With PBEsol, we obtain for Al2AsP (R3m) (1 + 1 superlattice) a formation energy of -0.50 eV per atom.
Calculations on TaNbGa6 (Cmme) (2 + 2 superlattice) with PBEsol (remark: doubtful: it includes the strain energy of another functional's geometry) yield a formation energy of -0.30 eV per atom.
With PBEsol, we obtain for a sheet of MoTe2 (two layers, turned 180°, Te over a hollow) an ionization potential of 4.88 eV.
Calculations on AlGaPSb (Pm) (1 + 1 superlattice) with PBE yield a volume of 25.3 Å³ per atom.